Simulation summary

According to OFR2, P substituting for Te (site 2 of 3) in Sc5Te8 (C2/m) (1 in 16) (remark: doubtful: it includes the strain energy of another functional's geometry) has a substitutional energy of 1.67 eV.
At the vdW-DF level, neutral Cᵢ in Sc₂AgGa (Fm3̄m, #225) (cell size N_atoms = 32) shows an electronic DOS in a window of about ±0.4 eV centered on the Fermi energy of 0.761 states/eV per atom.
At the PBEsol level, Ca₃Pt₄Si₂ (C2/m, #12) shows an electronic DOS in a window of about ±0.4 eV centered on the Fermi energy of 0.477 states/eV per atom.
According to HSE06, RhNiAl₂ (Fm3̄m, #225) (remark: doubtful: it includes the strain energy of another functional's geometry) has a formation energy per atom of -0.97 eV/atom.